Computed values

| Formula | Space group | System | Theory | Remark | Solution energy (against bulk La and bulk Ni) [eV] |
|---|---|---|---|---|---|
| NiSi2 | Fm-3m | La dopant on a Ni site (LaNi) | optB86b-vdW on r²SCAN geometries | not checked against measurements | 5.18 |